Computed values

Crystal; Symmetry; Case; Functional; Remark; low-frequency dielectric constant; measured
monoclinic Ga2Na2O2SSe; Pm; -; r2SCAN; -; 7; -
monoclinic OS5Zn6; Pm; -; PBEsol; doubtful; 11; -
orthorhombic AlAs3Ga3P; Pmm2; -; PBEsol; doubtful; 14; -
tetragonal Br2CsF2Rb; I4mm; at 1 gigapascals; r2SCAN; -; 8; -
CaSnO3; Cmcm; +2% uniaxial strain along [100]; r2SCAN; -; 13; unstrained CaSnO3 (Pnma): static permittivity 14 (ceramic)
orthorhombic InS; Pnnm; -; r2SCAN+D3(BJ); -; 15; -
tetragonal Ag2MgSiTe4; I-42m; -; PBEsol; doubtful; 12; -
cubic ordered Mg0.75Hg0.25S; P-43m; (110) in-plane biaxial strain of +3%; PBEsol+D4; -; 9; -